Formula & System & Method & Remark & Result \\
\hline
SiO$_{2}$/Si(111) & Si atom (bonded to 4 O at 1.59 to 1.64 Å; 4.0 Å from the defect's centre; 2.2 Å into the amorphous SiO2 from the interface) at an O dangling bond (backed by one Si) (charge 0; spin moment 1 μB; 4.2 Å into the amorphous SiO2 from the interface) in a stack & PBEsol ΔSCF on HSE06 geometries & atoms' shifts narrowly missed their lab check; one small model of the interface; atoms move off their sites; the defect has rebonded away from its first site; the frozen core made Si's shifts 12% too large in test molecules & initial-state Si 2p binding energy shift relative to the same atom in the defect-free structure 0.18 eV; final-state (screening) contribution to the Si 2p binding energy shift relative to the same atom in the defect-free structure 0.04 eV \\
Si4O5N2 on Si(001) & Si atom (bonded to 2 N at 1.80 to 1.88 Å and 2 Si at 2.40 to 2.51 Å; 1.6 Å from the defect's centre; 1.5 Å into the amorphous Si4O5N2 from the interface) at an N vacancy (charge 0; spin moment 1 μB; 1.6 Å into the amorphous Si4O5N2 from the interface) in a stack & PBEsol ΔSCF on HSE06 geometries & atoms' shifts narrowly missed their lab check; one small model of the interface; the carrier is trapped on other atoms nearby; the frozen core made Si's shifts 12% too large in test molecules; includes this model's interface dipole & Si 2p core-level shift in the initial-state approximation, relative to the average for atoms inside the silicon in the absence of the defect 1.45 eV; screening contribution to the Si 2p binding-energy shift with respect to the average inside the silicon without the defect 0.63 eV \\